At the r2SCAN+rVV10 level, the reaction SiCl4 → SiCl3* + Cl* (opening one of the surface's Si-Si bonds) on Cl/Si(100)-(2×1) at one Cl per dimer atom (1.18 nm² periodic slab model) shows a Si-Si separation at the saddle point (bond formed in the reaction) of 2.92 angstrom, a Cl–Si separation at the saddle point for the bond that forms of 2.42 angstrom, a Si–Cl separation at the saddle point for the bond that breaks of 2.17 angstrom, a Si-Si separation in the transition state, bond broken in the reaction of 3.39 angstrom, a TS imaginary frequency (lower bound) of 178 cm⁻¹ and a ZPE correction to E_TS (reference: separated reactants) of -0.02 eV.